[TM] Heusler Co2MnSi [Fm-3m, #225]: near-Fermi-level density of states (DOS, window half-width ≈ 0.2 eV) = 0.312 states/eV per atom, average Fermi velocity = 5.001 10⁵ m/s, spin polarization near the Fermi level = 99.99 %, largest on-site spin moment = 2.967 μ_B; vs expt.: ordered moment = 3.57 μB (Heusler, for Mn)
[r²SCAN] LuCo5 [P6/mmm]: near-Fermi-level density of states (DOS, window half-width ≈ 0.2 eV) = 1.195 states/eV per atom, spin polarization near the Fermi level = -75.21 %, largest on-site spin moment = 1.789 μ_B
[r²SCAN+rVV10] IrCr3 [Pm-3n, #223], +1.5% (001) biaxial strain: near-Fermi-level density of states (DOS, window half-width ≈ 0.2 eV) = 1.458 states/eV per atom, E(ε) − E(0) = 8.769 meV/atom, average in-plane normal stress (+ tensile, − compressive) = 7.508 GPa
[r²SCAN+rVV10] AlCoCuMn [F-43m, #216]: near-Fermi-level density of states (DOS, window half-width ≈ 0.2 eV) = 0.458 states/eV per atom, average Fermi velocity = 5.531 10⁵ m/s, spin polarization near the Fermi level = -29.57 %, largest on-site spin moment = 3.637 μ_B
[MS-B86bl] Cu4Al3 [I4/mmm, #139], in the unit cell of Ti3Cu4: near-Fermi-level density of states (DOS, window half-width ≈ 0.2 eV) = 0.187 states/eV per atom
[MS2] InNi2 [Cmcm, #63], under uniaxial strain of +1.5% in the [100] direction: near-Fermi-level density of states (DOS, window half-width ≈ 0.2 eV) = 0.751 states/eV per atom
[SCAN] body-centered cubic Al, under 2.5 GPa: near-Fermi-level density of states (DOS, window half-width ≈ 0.2 eV) = 0.408 states/eV per atom, average Fermi velocity = 16.44 10⁵ m/s
[GGA-PBEsol] IrNb5 [Cmmm, #65], under 12 GPa: near-Fermi-level density of states (DOS, window half-width ≈ 0.2 eV) = 0.565 states/eV per atom
[HSE06] Fe2PtNiN [P4/mmm], at 5 GPa: near-Fermi-level density of states (DOS, window half-width ≈ 0.2 eV) = 0.287 states/eV per atom, spin polarization near the Fermi level = -45.24 %, largest on-site spin moment = 3.133 μ_B
[PBEsol+SOC] Co4RhRu [C2/m, #12]: near-Fermi-level density of states (DOS, window half-width ≈ 0.2 eV) = 1.499 states/eV per atom, largest on-site spin moment = 1.874 μ_B, maximum magnitude of the site-projected orbital moment = 0.104 μ_B
[MS0] SnCrSrBaO6 [F-43m, #216], +3% (001) biaxial strain: near-Fermi-level density of states (DOS, window half-width ≈ 0.2 eV) = 0.361 states/eV per atom, spin polarization near the Fermi level = 99.98 %, largest on-site spin moment = 2.081 μ_B
[r²SCAN] In2Te [P63/mmc]: near-Fermi-level density of states (DOS, window half-width ≈ 0.2 eV) = 0.251 states/eV per atom
[GGA-PBEsol] Ni3Pt4Co [I4/mmm, #139], under 3 GPa: near-Fermi-level density of states (DOS, window half-width ≈ 0.2 eV) = 1.403 states/eV per atom, spin polarization near the Fermi level = -56.00 %, largest on-site spin moment = 1.881 μ_B, magnetocrystalline anisotropy energy (positive for an easy axis) = 0.652 meV/atom, MCA energy density (+ easy axis, − easy plane) = 8.214 MJ/m³, orbital magnetic moment μ_L of the most magnetic species = 0.079 μ_B
[optB88-vdW] CaScSb2 [I4/mmm]: near-Fermi-level density of states (DOS, window half-width ≈ 0.2 eV) = 0.796 states/eV per atom
[r²SCAN] Ta3Ti2W3 [Immm], -0.8% uniaxial strain along [001]: near-Fermi-level density of states (DOS, window half-width ≈ 0.2 eV) = 1.007 states/eV per atom, E(ε) − E(0) = 0.668 meV/atom, uniaxial tensile stress (negative in compression) = -1.522 GPa
[revTPSS] IrSr2O4 [I4/mmm, #139], under 15 GPa: near-Fermi-level density of states (DOS, window half-width ≈ 0.2 eV) = 0.468 states/eV per atom